First-principles data

orthorhombic K6TeS2 (101) (No. 71) was studied in DD-RSH-CAM, as a correction to r2SCAN, where its ionisation energy by DD-RSH-CAM at the most stable face equals 4.49 eV and its electron affinity by DD-RSH-CAM equals 0.24 eV.
Within DD-RSH-CAM, with the vacuum from r2SCAN, rhombohedral Tl2SnB6O12 (0001) (No. 148) is found to have an ionisation energy by DD-RSH-CAM at the most stable face of 7.31 eV.